At the DFT (LDA) level, Mo substituting for Si (site 1 of 3) in BaSi2 in Pnma (1 in 16) (remark: doubtful: the moment doesn't fit the electron count, so bands are partly filled on this k-mesh) shows a M_tot per cell of 1.662 μ_B and a max. atomic spin moment ms of 0.913 μ_B.
At the r2SCAN+rVV10 level, Bi substituting for Ca in orthorhombic CaTiO3 in Pnma (12.5% Bi) (remark: doubtful) shows a M_tot per cell of 0.420 μ_B and a max. atomic spin moment ms of 0.051 μ_B.
At the r2SCAN+D3(BJ) level, Pd substituting for Cu in Ba3Sc2Cu2O5S2 in I4/mmm (1 in 4) (remark: doubtful: the moment doesn't fit the electron count, so bands are partly filled on this k-mesh) shows a M_tot per cell of 0.750 μ_B and a max. atomic spin moment ms of 0.221 μ_B.
At the r2SCAN+D3(BJ) level, a neutral Al-on-Sb antisite defect (AlSb) (site 7 of 7) in AlGa₇AsSb₇ in R3m, #160 (48-atom simulation cell) (remark: doubtful) shows a M_tot per cell of 0.382 μ_B and a max. atomic spin moment ms of 0.037 μ_B.
According to r2SCAN+rVV10, substitutional Fe on the Ni site (FeNi) in PtNiLa₂O₆ in C2/m, #12 (1 in every 4 substituted) (remark: not the ground state) has a M_tot per cell of 10 μ_B and a max. atomic spin moment ms of 3.596 μ_B.
According to r2SCAN+D3(BJ)-ATM, Ta substituting for Hf in CsRbAg2HfSe4 in P2 (1 in 4) has a M_tot per cell of 1 μ_B and a max. atomic spin moment ms of 0.521 μ_B.
At the r2SCAN+D3(BJ) level, substitutional N on the O site (NO) (site 1 of 2) in YLa₃O₆ in R-3, #148 (1 in every 24 substituted) shows a M_tot per cell of 1 μ_B and a max. atomic spin moment ms of 0.749 μ_B.
At the AM05 level, Mg substituting for W in scheelite-type BaWO4 in I41/a (25% Mg) shows a M_tot per cell of 4 μ_B and a max. atomic spin moment ms of 0.749 μ_B.
According to DFT-r2SCAN, a neutral Li vacancy defect (VLi) (6-fold site) in Li₃K₂I₅ in C2/m, #12 (30-atom simulation cell) (remark: doubtful: the moment doesn't fit the electron count, so bands are partly filled on this k-mesh) has a M_tot per cell of 0.754 μ_B and a max. atomic spin moment ms of 0.082 μ_B.
At the DFT-r2SCAN level, V substituting for Si (site 2 of 2) in SiO2 in Ibam (1 in 12) shows a M_tot per cell of 1 μ_B and a max. atomic spin moment ms of 0.789 μ_B.
According to DFT (LDA), neutral F in an interstitial position (Fᵢ) in MnMg₅S₆ in C2/m, #12 (36-atom simulation cell) has a M_tot per cell of 14 μ_B and a max. atomic spin moment ms of 4.675 μ_B.
According to DFT-PBEsol, a neutral Sc vacancy defect (VSc) (site 5 of 6) in GaSc₆YN₈ in Pmm2, #25 (32-atom simulation cell) (remark: doubtful) has a M_tot per cell of 0.351 μ_B and a max. atomic spin moment ms of 0.097 μ_B.
At the DFT-r2SCAN level, substitutional Pt on the Mn site (PtMn) in Heusler Co₂MnGe (1 in every 8 substituted) shows a M_tot per cell of 39.01 μ_B and a max. atomic spin moment ms of 3.313 μ_B.
At the DFT-PBEsol level, substitutional Au on the In site (AuIn) in rh-indium oxide (1 in every 12 substituted) shows a M_tot per cell of 1.96 μ_B and a max. atomic spin moment ms of 0.809 μ_B.
According to r2SCAN+rVV10, a neutral Mg vacancy defect (VMg) (site 1 of 2) in NiMg₃O₄ in Cmmm, #65 (32-atom simulation cell) has a M_tot per cell of 6 μ_B and a max. atomic spin moment ms of 1.494 μ_B.
At the PBEsol+SOC level, substitutional Sn on the P site (SnP) in CrLaP₂O₈ in P-3, #147 (1 in every 6 substituted) shows a M_tot per cell of 7.998 μ_B, a max. atomic spin moment ms of 2.491 μ_B and a largest magnitude of the atomic orbital moment μL of 0.054 μ_B.
According to DFT (LDA), a neutral Cl interstitial (Clᵢ) in TlKCl₂ in R-3m, #166 (28-atom simulation cell) has a M_tot per cell of 0.999 μ_B and a max. atomic spin moment ms of 0.185 μ_B.
At the DFT-r2SCAN level, a neutral Cl vacancy defect (VCl) (site 4 of 6) in molybdenum nitride trichloride (MoNCl₃) in P-1, #2 (40-atom simulation cell) shows a M_tot per cell of 1 μ_B.
According to DFT-r2SCAN, a neutral Mg vacancy defect (VMg) in GaCr₃Mg₂S₈ in R-3m, #166 (28-atom simulation cell) (remark: not the ground state) has a M_tot per cell of 16 μ_B and a max. atomic spin moment ms of 2.865 μ_B.
At the DFT-r2SCAN level, substitutional Co on the Be site (CoBe) in zincblende beryllium sulfide in F-43m, #216 (1 in every 27 substituted) shows a M_tot per cell of 2.999 μ_B and a max. atomic spin moment ms of 2.366 μ_B.
According to rVV10, H substituting for O (3-fold site) in PdTeO3 in P21/m (1 in 18) has a M_tot per cell of 1 μ_B and a max. atomic spin moment ms of 0.262 μ_B.
According to TASK, Co substituting for Cu in Cu2MnSiSe4 in Pmn21 (1 in 8) has a M_tot per cell of 21.98 μ_B and a max. atomic spin moment ms of 4.526 μ_B.
According to r2SCAN+rVV10, substitutional N on the S site (NS) (site 3 of 5) in In₂Rb₄S₅ in P-1, #2 (x_N = 10%) has a M_tot per cell of 1 μ_B and a max. atomic spin moment ms of 0.776 μ_B.
According to DFT-PBEsol, a neutral Ni vacancy defect (VNi) in OsTl₂NiO₆ in Fm-3m, #225 (40-atom simulation cell) (remark: not the ground state; doubtful: the moment doesn't fit the electron count, so bands are partly filled on this k-mesh) has a M_tot per cell of 5.791 μ_B and a max. atomic spin moment ms of 1.541 μ_B.